Simulation summary

crystal  symmetry  case  functional  average volume per atom [Å3/atom]
V4Pt  R-3m  -  PET-MAD-S 1.6 (machine-learned potential)  13.5
MnFeCo2Si2  P21/c  2:2 superlattice  PBEsol  11.2
HfSnTe4  P3m1  2:2 superlattice  SOGGA  29.4
NiIn2  I4/mcm  -  vdW-DF3-opt1  18.3